We ran GFN1-xTB (tight binding) on In2Al2NP3 in Pmm2 (-3% uniaxial strain along [010]) and found that its strain energy is 5.242 meV per atom and its uniaxial stress σ (positive in tension) is -2.666 GPa. We ran r²SCAN on Ba₂SnNbO₆ in Fm3̄m, no. 225 and found that its crystallographic density Dx is 6.469 g/cc, its mean nearest-neighbour distance is 2.214 Å, its a is 8.424 Å and its ⟨d⟩ from the Nb site to its 6 NNs is 1.995 Å. We ran PBEsol on Zn3Se2Te in C222 and found that its formation energy is -0.42 eV atom⁻¹. We ran SevenNet-0 (machine-learned potential) on La₂C in P4/mmm, no. 123 and found that its elastic modulus C44 is 17.03 GPa, its νH is 0.310, its longitudinal sound speed in the polycrystalline material is 3.893 km s⁻¹, its transverse sound velocity vt of the polycrystalline aggregate is 2.041 km s⁻¹ and its Debye temperature from elastic wave velocities is 229.0 K. When CaMg₅Se₆ in C2/m, no. 12 (at 8 GPa) is calculated with r²SCAN, the lowest optical phonon frequency at Γ (imaginary shown as negative) is 117.8 cm⁻¹, the average electronic part of the relative permittivity is 5.762 and the long-wavelength refractive index n∞ averaged over polarisation directions is 2.400. We ran r²SCAN on LaPt2Cu2 in P4/mmm (remark: without LO-TO splitting) and found that its maximum zone-center phonon frequency (no LO-TO splitting) is 240 cm⁻¹. We ran PBEsol on Rb₅Na₃S₄ in Pm, no. 6 and found that its bulk modulus is 21 GPa. When YCr₂SiP in I4mm, no. 107 is calculated with TM (remark: not the ground state), the D(E) averaged from about 0.2 eV below to about 0.2 eV above EF is 0.656 states/eV per atom, the near-EF spin polarization is 50.86 % and the maximum site-projected spin moment is 1.000 Bohr magnetons.